Calculated properties

According to r²SCAN, a dilute Sr solute in Mn (I-43m) (remark: it replaces Mn) has a dissolution energy from the elemental solute of 2.19 eV, a solute relaxation volume of 28.8 Å³ per solute atom and a magnetic moment of the solute atom of 0.1 μB.
According to r²SCAN, an isolated Cu impurity in tetragonal yttrium dicarbide (remark: it replaces C; with a chemical potential of 0.0 eV for the replaced atom) has a dissolution energy from the elemental solute of 1.90 eV.
According to r²SCAN, an isolated Si impurity in Ni3Cu (Pm-3m) (remark: it replaces Cu; with a chemical potential of 0.0 eV for the replaced atom) has a dissolution energy from the elemental solute of -1.86 eV.
According to r²SCAN, an isolated Si impurity in hcp elemental erbium (remark: it replaces Er) has a dissolution energy from the elemental solute of -0.21 eV, a solution energy at the solubility limit of 1.87 eV and a solute relaxation volume of -29.9 Å³ per solute atom.